Calculated properties

Li2PbIn (space group P4/mmm), neutral Pb vacancy, 32-atom cell by revPBE → density of states N(E) averaged over approximately E_F ± 0.4 eV 0.339 states/eV per atom
ordered Pd3Zn0.5Hg0.5 (space group P-6m2, hexagonal) by PET-OMAD-S (machine-learned potential) → heat of formation -0.22 eV per atom
intermetallic FePdNi (space group Imm2, orthorhombic) by LDA → net spin moment 1.23 μB/atom
monoclinic CoGe (space group C2/m, monoclinic), (100) surface plane, thickness t = 5.8 Å by PBE → density of states N(E) averaged over approximately E_F ± 0.2 eV 0.882 states/eV per atom
SrAg2As2 (strontium silver arsenide) (space group I4/mmm, tetragonal) by PBE → density of states N(E) averaged over approximately E_F ± 0.4 eV 0.355 states/eV per atom
NaBaCeAsO6 (space group F-43m, cubic), neutral Na on the Ce site, simulation box of 40 atoms by PBEsol (remark: doubtful: the moment doesn't fit the electron count, so bands are partly filled on this k-mesh) → net spin magnetic moment per cell 2.334 μB, largest local spin magnetic moment μ_spin 0.200 μB
ordered Hg0.5Zn0.5Te (space group R3m, rhombohedral) by PBEsol (remark: doubtful: the gap is so narrow that the bands may be crossed or inverted) → calculated minimum vertical band gap 0.026 eV
tetragonal TlInTe2 (space group I4/mcm) by HSE06 → calculated band-gap energy 0.98 eV; vs measured: band gap 0.86 eV (indirect)